Calculations on Ti on Al's site in Ga7AlAs8 in F-43m (an ordered alloy) with DD-RSH-CAM yield a r_min(Ti–As), charge state q = +1 of 2.46 Å, a magnitude of the Ti displacement from its lattice site for defect charge +1 of 0.06 Å, a r_min(Ti–As), charge state q = 0 of 2.52 Å, a magnitude of the Ti displacement from its lattice site for defect charge 0 of 0.06 Å, a r_min(Ti–As), charge state q = -1 of 2.54 Å and a magnitude of the Ti displacement from its lattice site for defect charge -1 of 0.01 Å.